DFT results

crystal & system & theory & remark & lg(r_net / s⁻¹) per site, competing pathways excluded, T = 150 °C & lg(r_net / s⁻¹) per site, competing pathways excluded, T = 250 °C & lg(r_net / s⁻¹) per site, competing pathways excluded, T = 350 °C & lg(r_net / s⁻¹) per site, competing pathways excluded, T = 450 °C \\
\hline
a-SiO2 slab with 4.1 surface OH per nm² & reaction Ru(tmm)(CO)3 → Ru(tmm)(CO)2* + CO (Ru(tmm)(CO)3 = tricarbonyl(trimethylenemethane)ruthenium), 10 Pa gas pressure, 1.45 nm² cell & transition-state theory on rev-vdW-DF2//r2SCAN+rVV10 & this method missed its lab check on sticking probabilities; one patch of a glass that a learned potential made; the adsorbed and transition states count from slightly different forms of the surface; the saddle may be that of another motion; the slab has a lower form; with estimated vibrations & -15.0 & -12.5 & -10.7 & -9.4 \\